- the gas-phase dissociation La(NMe2)2(OH)⁻ → La(NMe2)(OH) + NMe2⁻: ωB97M-V//ωB97X-D3(BJ) (remark: not checked against measurements) 0 K dissociation energy 3.19 eV
- the gas-phase dissociation Ti(GeH3)(NMe2)3⁻ → Ti(GeH3)(NMe2)2⁻ + NMe2: ωB97M-V//ωB97X-D3(BJ) (remark: not checked against measurements) 0 K dissociation energy 3.53 eV
- gas-phase dissociation MgPh2⁻ → MgPh⁻ + Ph: ωB97M-V//ωB97X-D3(BJ) (remark: not checked against measurements) 0 K dissociation energy 2.44 eV
- gas-phase dissociation Sn(dmae)2⁻ (rearranged) → Sn(dmae) + dmae⁻, dmae: 2-dimethylaminoethoxo: ωB97M-V//ωB97X-D3(BJ) (remark: not checked against measurements; the ion is at best metastable) 0 K dissociation energy 1.98 eV
- YCl$_{2}$⁺ + NiPr$_{2}$ dissociation channel of isolated YCl$_{2}$(NiPr$_{2}$)⁺: ωB97M-V//ωB97X-D3(BJ) (remark: not checked against measurements) 0 K dissociation energy 3.02 eV
- gas-phase dissociation AsCl2(OiPr)⁻ → AsCl2 + OiPr⁻: ωB97M-V//ωB97X-D3(BJ) (remark: not checked against measurements) 0 K dissociation energy 2.86 eV
- the gas-phase dissociation TePhCl⁻ → TeCl + Ph⁻: ωB97M-V//ωB97X-D3(BJ) (remark: not checked against measurements) 0 K dissociation energy 3.23 eV
- gas-phase dissociation GeMe3(dmae)⁺ → GeMe3 + dmae⁺ (rearranged), dmae: 2-dimethylaminoethoxo: ωB97M-V//ωB97X-D3(BJ) (remark: not checked against measurements) 0 K dissociation energy 1.49 eV